First-principles data

Q: What does r2SCAN+rVV10 give for atomic H adsorbed on Ge(110), with one H on each top Ge atom (θ = 0.74 nm⁻²) (remark: at best metastable, as a reacted form is lower in r2SCAN+rVV10; a bond of the surface opens)?
A: The length of the shortest adsorbate-to-surface H-Ge bond is 1.53 Å.